Calculated properties

crystal  space group  case  functional  remark  result
Mg2Ni3As  R-3m  neutral As-on-Ni antisite, 24-atom cell  AM05  -  electronic density of states near the Fermi level (within about 0.4 eV) 0.469 states/eV per atom
BaAgGa6  P4/mmm  neutral N interstitial defect, 32-atom supercell  LDA  doubtful: the average over energy may be far from the value at the Fermi level itself, and can even change the other way  electronic density of states near the Fermi level (within about 0.4 eV) 0.282 states/eV per atom
CuO  P42/mmc  Ge substituting for O, 25% Ge  r2SCAN  -  electronic density of states near the Fermi level (within about 0.4 eV) 0.127 states/eV per atom
AgBi2F8  C2/m  -  HSE06  -  electronic density of states near the Fermi level (within about 0.4 eV) 0.098 states/eV per atom
ordered InGaSn0.5Ge0.5Te3  Amm2  -  r2SCAN  -  electronic density of states near the Fermi level (within about 0.4 eV) 0.387 states/eV per atom; mixing energy relative to InGeGaTe3 and InSnGaTe3 in the I4mm structure 5.403 meV/atom
PdNi3GeSi3  R3  Ag substituting for Pd, 1 in 4  SG4  -  electronic density of states near the Fermi level (within about 0.4 eV) 0.418 states/eV per atom
La5Sn3O  Fmmm  S dopant on an O site, substituted fraction x = 1/4  PBEsol  -  electronic density of states near the Fermi level (within about 0.4 eV) 0.868 states/eV per atom
Ta2W2MoSi10  Fmm2  -  BEEF-vdW  -  electronic density of states near the Fermi level (within about 0.4 eV) 0.221 states/eV per atom